With DFT-r2SCAN, we obtain for YRuSi2 (space group P2_1/m) a ρλ product along the least favorable axis of 29.0 ×10⁻¹⁶ Ω m². With DFT-r2SCAN, we obtain for PuRuB4 (space group Cmmm) a ρλ product along the least favorable axis of 90.9 ×10⁻¹⁶ Ω m². With DFT-r2SCAN, we obtain for MgPd5Bi (space group P4/mmm) a ρλ product along the least favorable axis of 16.9 ×10⁻¹⁶ Ω m². With DFT-r2SCAN, we obtain for Cr3RhP4 (space group Pm) a ρλ product along the least favorable axis of 40.8 ×10⁻¹⁶ Ω m² and a transport spin polarization Pt of 30 %. With DFT-r2SCAN, we obtain for Ga12Al6Sn (space group R-3m) a ρλ product along the least favorable axis of 12.6 ×10⁻¹⁶ Ω m². Calculations on Pd15Sn4Bi (space group P4/mmm) with DFT-r2SCAN yield a ρλ product along the least favorable axis of 64.2 ×10⁻¹⁶ Ω m². Calculations on HfMoCr (space group Imma) with DFT-r2SCAN yield a ρλ product along the least favorable axis of 29.6 ×10⁻¹⁶ Ω m². With DFT-r2SCAN, we obtain for FeCo4Zn (space group Cmmm) a ρλ product along the least favorable axis of 10.3 ×10⁻¹⁶ Ω m² and a transport spin polarization Pt of 82 %. With DFT-r2SCAN, we obtain for Hf4Ga3 (space group P6/mmm) a ρλ product along the least favorable axis of 36.8 ×10⁻¹⁶ Ω m². With DFT-r2SCAN, we obtain for MnPt15Zn4 (space group P4/mmm) a ρλ product along the least favorable axis of 12.4 ×10⁻¹⁶ Ω m² and a transport spin polarization Pt of -2 %. Calculations on Ca2Pd (space group I4/mcm) with DFT-r2SCAN yield a ρλ product along the least favorable axis of 23.9 ×10⁻¹⁶ Ω m². Calculations on La2Cu3Ga4Ge (space group P-4m2) with DFT-r2SCAN yield a ρλ product along the least favorable axis of 30.7 ×10⁻¹⁶ Ω m².